* InGaZnO$_{4}$ in the amorphous phase, O atom (bonded to 2 Ga and 1 Zn at 1.85 to 1.95 Å) (the lower in coupling of 2 such), defect-free, quenched sample 8: HSE06 on r²SCAN geometries (remark: such values missed their lab check; a learned potential made the glass) C_Q (e²qQ/h) of ¹⁷O 3.96 MHz